{"compound": "tetragonal CaP2Pd2", "space_group": "No. 139", "method": "DFT (r2SCAN)", "remark": "not checked against measurements", "share of the projected density of states at the Fermi level (P s orbitals) [%]": 4, "share of the projected density of states at the Fermi level (P p orbitals) [%]": 41, "share of the projected density of states at the Fermi level (P d orbitals) [%]": 1}
{"compound": "cubic InLi2Pd", "space_group": "No. 216", "method": "DFT (r2SCAN)", "remark": "not checked against measurements", "share of the projected density of states at the Fermi level (Li s orbitals) [%]": 6, "share of the projected density of states at the Fermi level (Li p orbitals) [%]": 4, "share of the projected density of states at the Fermi level (Pd s orbitals) [%]": 4, "share of the projected density of states at the Fermi level (Pd p orbitals) [%]": 3, "share of the projected density of states at the Fermi level (Pd d orbitals) [%]": 19, "share of the projected density of states at the Fermi level (In s orbitals) [%]": 5}
{"compound": "rock-salt YS", "space_group": "Fm-3m", "method": "DFT (r2SCAN)", "remark": "not checked against measurements", "share of the projected density of states at the Fermi level (Y s orbitals) [%]": 2, "share of the projected density of states at the Fermi level (Y p orbitals) [%]": 1, "share of the projected density of states at the Fermi level (Y d orbitals) [%]": 83, "share of the projected density of states at the Fermi level (S s orbitals) [%]": 1, "share of the projected density of states at the Fermi level (S p orbitals) [%]": 8, "share of the projected density of states at the Fermi level (S d orbitals) [%]": 5}
{"compound": "CuAu-type BiLi", "method": "DFT (r2SCAN)", "remark": "not checked against measurements", "share of the projected density of states at the Fermi level (Li s orbitals) [%]": 2, "share of the projected density of states at the Fermi level (Li p orbitals) [%]": 3, "share of the projected density of states at the Fermi level (Bi s orbitals) [%]": 5, "share of the projected density of states at the Fermi level (Bi p orbitals) [%]": 89, "share of the projected density of states at the Fermi level (Bi d orbitals) [%]": 1}
{"compound": "cubic Ir2P", "space_group": "No. 225", "method": "DFT (r2SCAN)", "remark": "not checked against measurements; the lattice has imaginary phonons at 295 K in one or more functionals", "share of the projected density of states at the Fermi level (Ir s orbitals) [%]": 6, "share of the projected density of states at the Fermi level (Ir p orbitals) [%]": 8, "share of the projected density of states at the Fermi level (Ir d orbitals) [%]": 69, "share of the projected density of states at the Fermi level (P s orbitals) [%]": 3, "share of the projected density of states at the Fermi level (P p orbitals) [%]": 14, "share of the projected density of states at the Fermi level (P d orbitals) [%]": 1}
{"compound": "cubic AlNi2V", "space_group": "No. 225", "method": "DFT (r2SCAN)", "remark": "not checked against measurements; the lattice has imaginary phonons at 295 K in one or more functionals", "share of the projected density of states at the Fermi level (Al p orbitals) [%]": 7, "share of the projected density of states at the Fermi level (V s orbitals) [%]": 1, "share of the projected density of states at the Fermi level (V d orbitals) [%]": 47, "share of the projected density of states at the Fermi level (Ni s orbitals) [%]": 2, "share of the projected density of states at the Fermi level (Ni p orbitals) [%]": 1, "share of the projected density of states at the Fermi level (Ni d orbitals) [%]": 42}
{"compound": "LiPdIn2", "space_group": "Fm-3m", "method": "DFT (r2SCAN)", "remark": "not checked against measurements", "share of the projected density of states at the Fermi level (Li s orbitals) [%]": 1, "share of the projected density of states at the Fermi level (Li p orbitals) [%]": 1, "share of the projected density of states at the Fermi level (Pd s orbitals) [%]": 2, "share of the projected density of states at the Fermi level (Pd p orbitals) [%]": 2, "share of the projected density of states at the Fermi level (Pd d orbitals) [%]": 19, "share of the projected density of states at the Fermi level (In s orbitals) [%]": 18}
{"compound": "half-Heusler MgNiSb", "method": "DFT (r2SCAN)", "remark": "not checked against measurements", "share of the projected density of states at the Fermi level (Sb p orbitals) [%]": 42}
{"compound": "Heusler Cu2InLu", "space_group": "No. 225", "method": "DFT (r2SCAN)", "remark": "not checked against measurements", "share of the projected density of states at the Fermi level (In p orbitals) [%]": 22}
{"compound": "cubic Ag2AlSc", "space_group": "No. 225", "method": "DFT (r2SCAN)", "remark": "not checked against measurements", "share of the projected density of states at the Fermi level (Sc s orbitals) [%]": 1, "share of the projected density of states at the Fermi level (Sc p orbitals) [%]": 1, "share of the projected density of states at the Fermi level (Sc d orbitals) [%]": 54, "share of the projected density of states at the Fermi level (Al s orbitals) [%]": 1, "share of the projected density of states at the Fermi level (Al p orbitals) [%]": 22, "share of the projected density of states at the Fermi level (Ag s orbitals) [%]": 5}
{"compound": "AlCTa2 MAX phase", "method": "DFT (r2SCAN)", "remark": "not checked against measurements", "share of the projected density of states at the Fermi level (Ta s orbitals) [%]": 1, "share of the projected density of states at the Fermi level (Ta p orbitals) [%]": 1, "share of the projected density of states at the Fermi level (Ta d orbitals) [%]": 85, "share of the projected density of states at the Fermi level (Al p orbitals) [%]": 6, "share of the projected density of states at the Fermi level (Al d orbitals) [%]": 1, "share of the projected density of states at the Fermi level (C p orbitals) [%]": 5}
{"compound": "CHf2Pb MAX phase", "method": "DFT (r2SCAN)", "remark": "not checked against measurements", "share of the projected density of states at the Fermi level (Hf s orbitals) [%]": 2, "share of the projected density of states at the Fermi level (Hf p orbitals) [%]": 1, "share of the projected density of states at the Fermi level (Hf d orbitals) [%]": 69, "share of the projected density of states at the Fermi level (Pb s orbitals) [%]": 3, "share of the projected density of states at the Fermi level (Pb p orbitals) [%]": 20, "share of the projected density of states at the Fermi level (Pb d orbitals) [%]": 1}
{"compound": "SrAg2Si2", "space_group": "I4/mmm", "method": "DFT (r2SCAN)", "remark": "not checked against measurements", "share of the projected density of states at the Fermi level (Si s orbitals) [%]": 5, "share of the projected density of states at the Fermi level (Si p orbitals) [%]": 65, "share of the projected density of states at the Fermi level (Si d orbitals) [%]": 1}
{"compound": "tetragonal InRuSc2", "space_group": "No. 123", "method": "DFT (r2SCAN)", "remark": "not checked against measurements", "share of the projected density of states at the Fermi level (In s orbitals) [%]": 2, "share of the projected density of states at the Fermi level (In p orbitals) [%]": 24, "share of the projected density of states at the Fermi level (In d orbitals) [%]": 1}
{"compound": "CaAg", "space_group": "Cmcm", "method": "DFT (r2SCAN)", "remark": "not checked against measurements", "share of the projected density of states at the Fermi level (Ca s orbitals) [%]": 30, "share of the projected density of states at the Fermi level (Ca p orbitals) [%]": 14, "share of the projected density of states at the Fermi level (Ca d orbitals) [%]": 21, "share of the projected density of states at the Fermi level (Ag s orbitals) [%]": 14, "share of the projected density of states at the Fermi level (Ag p orbitals) [%]": 20, "share of the projected density of states at the Fermi level (Ag d orbitals) [%]": 3}
{"compound": "half-Heusler MgPdSb", "space_group": "No. 216", "method": "DFT (r2SCAN)", "remark": "not checked against measurements", "share of the projected density of states at the Fermi level (Mg s orbitals) [%]": 2, "share of the projected density of states at the Fermi level (Mg p orbitals) [%]": 4, "share of the projected density of states at the Fermi level (Pd s orbitals) [%]": 3, "share of the projected density of states at the Fermi level (Pd p orbitals) [%]": 7, "share of the projected density of states at the Fermi level (Pd d orbitals) [%]": 23, "share of the projected density of states at the Fermi level (Sb s orbitals) [%]": 3}
{"compound": "orthorhombic BW", "method": "DFT (r2SCAN)", "remark": "not checked against measurements", "share of the projected density of states at the Fermi level (W s orbitals) [%]": 1, "share of the projected density of states at the Fermi level (W p orbitals) [%]": 1, "share of the projected density of states at the Fermi level (W d orbitals) [%]": 85, "share of the projected density of states at the Fermi level (B s orbitals) [%]": 1, "share of the projected density of states at the Fermi level (B p orbitals) [%]": 13}
{"compound": "cubic AlLi2Pd", "space_group": "No. 216", "method": "DFT (r2SCAN)", "remark": "not checked against measurements", "share of the projected density of states at the Fermi level (Al p orbitals) [%]": 57}
{"compound": "B1 NZr", "method": "DFT (r2SCAN)", "remark": "not checked against measurements", "share of the projected density of states at the Fermi level (Zr s orbitals) [%]": 1, "share of the projected density of states at the Fermi level (Zr d orbitals) [%]": 81, "share of the projected density of states at the Fermi level (N s orbitals) [%]": 1, "share of the projected density of states at the Fermi level (N p orbitals) [%]": 18}
{"compound": "orthorhombic Ni3Sn", "space_group": "No. 59", "system": "a < b setting", "method": "DFT (r2SCAN)", "remark": "not checked against measurements", "share of the projected density of states at the Fermi level (Ni s orbitals) [%]": 4, "share of the projected density of states at the Fermi level (Ni p orbitals) [%]": 2, "share of the projected density of states at the Fermi level (Ni d orbitals) [%]": 82, "share of the projected density of states at the Fermi level (Sn s orbitals) [%]": 2, "share of the projected density of states at the Fermi level (Sn p orbitals) [%]": 10}
{"compound": "D022 VNi3", "space_group": "I4/mmm", "method": "DFT (r2SCAN)", "remark": "not checked against measurements", "share of the projected density of states at the Fermi level (V s orbitals) [%]": 2, "share of the projected density of states at the Fermi level (V p orbitals) [%]": 1, "share of the projected density of states at the Fermi level (V d orbitals) [%]": 42, "share of the projected density of states at the Fermi level (Ni s orbitals) [%]": 3, "share of the projected density of states at the Fermi level (Ni p orbitals) [%]": 4, "share of the projected density of states at the Fermi level (Ni d orbitals) [%]": 47}
{"compound": "Ta2N", "space_group": "P-3m1", "method": "DFT (r2SCAN)", "remark": "not checked against measurements", "share of the projected density of states at the Fermi level (Ta p orbitals) [%]": 1, "share of the projected density of states at the Fermi level (Ta d orbitals) [%]": 91, "share of the projected density of states at the Fermi level (N p orbitals) [%]": 7}
{"compound": "Laves phase Cu3Mg2Si", "method": "DFT (r2SCAN)", "remark": "not checked against measurements", "share of the projected density of states at the Fermi level (Si p orbitals) [%]": 32}
{"compound": "Ga", "space_group": "Cmcm", "method": "DFT (r2SCAN)", "remark": "not checked against measurements; the lattice has imaginary phonons at 295 K in one or more functionals", "share of the projected density of states at the Fermi level (Ga s orbitals) [%]": 26, "share of the projected density of states at the Fermi level (Ga p orbitals) [%]": 72, "share of the projected density of states at the Fermi level (Ga d orbitals) [%]": 2}